Computed values

Formula  Case  Functional  Remark  Result
α-cristobalite SiO2(101) with 4.9 single silanols per nm²  reaction O-Ta(NtBu)(NEtMe)2* + H2O → O-Ta(NtBu)(NEtMe)(OH)* + HNEtMe (co-reactant's ligand exchange; following O-H* + Ta(NtBu)(NEtMe)3 → O-Ta(NtBu)(NEtMe)2* + HNEtMe; the grafted Ta is bonded to one O of the surface), 1.63 nm² cell  RPBE//r2SCAN+rVV10  r2SCAN+rVV10 missed its lab check on barriers; a higher saddle may lie on the way; a lower path may exist; the path ends above the lowest product, and the step's own rise may be far lower; the reference surface relaxed to a lower form  effective barrier with desorption included (largest climb from any state to a later one along the reaction path) 0.61 eV
hydroxylated monoclinic HfO2(-111), with 2.3 terminal OH and 2.3 bridging OH per nm²  reaction O-H* + SiH(NMe2)3 → O-SiH(NMe2)2* + HNMe2 (first ligand exchange), 1.31 nm² cell  rev-vdW-DF2//r2SCAN+rVV10  r2SCAN+rVV10 missed its lab check on barriers; a higher saddle may lie on the way; includes a rearrangement after desorption  effective barrier with desorption included (largest climb from any state to a later one along the reaction path) 0.48 eV
inward transport of atomic nitrogen at the NbSi2 (10-12) facet terminated by silicon  from the most stable adsorbed state of N to its most stable absorbed state at depth ≤ 2.15 Å, at 1.0 atoms/nm²  RPBE on rescaled rev-vdW-DF2 geometries  not checked against measurements  overall energy barrier without zero-point correction 1.90 eV
hydroxylated (0001) surface of α-Al2O3 with a bridging OH density of 15.3 nm⁻²  reaction O-H* + O-Hf(OH)3* → (O)2Hf(OH)2* + H2O (condensation; following O-H* + HfCl4 → O-HfCl3* + HCl and then O-HfCl3* + H2O → O-HfCl2(OH)* + HCl and then O-HfCl2(OH)* + H2O → O-HfCl(OH)2* + HCl and then O-HfCl(OH)2* + H2O → O-Hf(OH)3* + HCl; the grafted Hf is bonded to one O and two OH of the surface), surface cell area 1.37 nm²  rev-vdW-DF2//r2SCAN+rVV10  not checked against measurements; the path ends above the lowest product, and the step's own rise may be far lower  overall reaction barrier, maximum energy rise from any state to a subsequent state, including product desorption 1.56 eV
hydroxylated (010) surface of β-Ga2O3, with terminal and bridging OH at 5.8 and 5.8 nm⁻² respectively  etch step *Ga + *OH + HCl(g) + H2O(g) → *Ga-Cl + H2O(g) + H2O(g) (HCl turning OH into H2O, with H2O as the proton's relay), 1.37 nm² supercell  rev-vdW-DF2//r2SCAN+rVV10  not checked against measurements; a better way to the gas may need less; no saddle was found; the barrier from the intact adsorbed state is unknown  effective barrier (largest energy rise from an earlier to a later state along the pathway, including desorption) 1.81 eV
outward N diffusion at TiSi(210) (Si/Ti termination)  axes b < c < a, the most weakly bound atom of an adsorbed layer of 10.3 N atoms/nm² (10 per cell), with the others left on the surface, from its most stable site 2.15 to 4.3 Å deep to that up to 2.15 Å deep  RPBE on rescaled rev-vdW-DF2 geometries  not checked against measurements; the layer reconstructs the surface, and other reconstructions may be lower  overall energy barrier without zero-point correction 1.10 eV
O out-diffusion at Si-terminated ZrSi2(021)  with c < a < b, 4.9 oxygen atoms per square nanometre adsorbed (3 per cell), the most weakly bound one diffusing from its most stable site between 2.58 and 5.16 Å deep to its most stable site up to 2.58 Å deep, the others staying on the surface  r2SCAN+rVV10 on rescaled rev-vdW-DF2 geometries  not checked against measurements  overall energy barrier without zero-point correction 0.59 eV
CdF2(111)  ligand transfer F* + BCl3 → Cl* + BFCl2, which hands Cl to a top Cd atom (originally bonded to 7 F), 1.50 nm² cell  ωB97M-V//r2SCAN+rVV10  r2SCAN+rVV10 missed its lab check on barriers; a barrierless path may exist; a more strongly bound state lies off this path; the saddle may be that of another motion  overall activation energy with desorption included, taken as the largest climb from any state to a later one 0.31 eV
inward diffusion of H at the Si/Ti-terminated Ti5Si3(0001) surface  the most weakly bound atom of an adsorbed layer of 10.4 H atoms/nm² (5 per cell), with the others left on the surface, from its most stable site up to 2.15 Å deep to that 2.15 to 4.3 Å deep  BEEF-vdW on rescaled rev-vdW-DF2 geometries  not checked against measurements  overall energy barrier without zero-point correction 0.34 eV
H migration toward the surface in the Si-terminated hexagonal MoSi2(10-11) slab  least strongly bound atom of the H adlayer (9.8 nm⁻², 7 per cell), from its lowest-energy site within 2.15 Å below the surface to its lowest-energy adsorption site, other adatoms remaining on the surface  RPBE on rescaled rev-vdW-DF2 geometries  not checked against measurements  overall energy barrier without zero-point correction 0.16 eV
Ge(111), with one H on each top Ge atom  etch step (*Ge)SiH2Cl + H(g) → *Ge• + SiH3Cl(g) (H• breaking the last Si-Ge back bond, from the Si side), 1.25 nm² cell  RPBE//r2SCAN+rVV10  r2SCAN+rVV10 missed its lab check on barriers; no saddle was found; semilocal DFT tends to lower or remove radicals' barriers  overall activation energy with desorption included, taken as the largest climb from any state to a later one 0.04 eV
inward diffusion of O at the Ti(0001) surface  1.9 O atoms/nm², from its most stable site up to 2.15 Å deep to that 2.15 to 4.3 Å deep  rev-vdW-DF2  this method missed its lab check; magnetic, but relaxed without spin; a lower route may have been missed  overall energy barrier without zero-point correction 1.47 eV; zero-point vibrational energy (ZPVE) correction to the barrier height -0.03 eV; kinetic prefactor (300 °C) 8.9e+12 s⁻¹